Within DFT (PBEsol), Hf4AlGe [I422] (remark: doubtful) is found to have an energy of mixing from Hf2Ge and Hf2Al in the I4/mcm structure of -20.16 meV/atom.